Calculated properties

With WC, we obtain for Au₃Cr (P6₃/mmc) (spins up-down-up-down) a net moment of 0.00 μB/atom. Calculations on TiAg2Pt (P4/mmm) with DFT (r2SCAN) yield a net moment of 0.37 μB/atom. With PBEsol+U, we obtain for layered LiCrO2 (R-3m) (remark: not the ground state) a net moment of 0.75 μB/atom. With DFT (r2SCAN), we obtain for Ni₃Pt₃Mn₂ (P1) a net moment of 0.00 μB/atom. With DFT (r2SCAN), we obtain for Fe₂Na₂OSe₂ (I4/mmm) (spins up-up-down-down) a net moment of 0.00 μB/atom. With HSE12s, we obtain for FeCo3Si2 (C2/m) a net moment of 1.17 μB/atom. With DFT (PBEsol), we obtain for Co₇Mo₃W₂Nb (R3m) (-3.6% biaxial strain in the (0001) plane, other dimensions held) a net moment of 0.00 μB/atom. With BEEF-vdW, we obtain for NiCr2SnO6 (R3) a net moment of 0.40 μB/atom. Calculations on Nb₂CoLaO₇Br (P4/mmm) (+1.5% biaxial strain in the (001) plane) with HSEsol yield a net moment of 0.25 μB/atom. With DFT (PBEsol), we obtain for FeNbAs (P6̄2m) (remark: not the ground state) a net moment of 0.16 μB/atom. Calculations on Ni₃Co₃FeMn (C2/m) with vdW-DF2 yield a net moment of 1.49 μB/atom. With MVS, we obtain for PtCo₂IrSi₄ (Pmmm) (on the lattice of IrCo2NiSi4) a net moment of 0.20 μB/atom. Calculations on NbTi₂PbO₆ (Fm3̄m) (at 8 GPa) with SCAN (remark: doubtful: a missing or small moment may come from starting with too little spin, or none) yield a net moment of 0.00 μB/atom. With DFT (PBEsol), we obtain for MoNO5 (C2/c) (at 4 GPa) a net moment of 0.10 μB/atom. Calculations on ZrTa2Fe3 (P4/mmm) (+2.4% biaxial strain in the (001) plane) with AM05 yield a net moment of 0.31 μB/atom. Calculations on MnB2SiO6 (R-3) with DFT (PBEsol) yield a net moment of 0.50 μB/atom.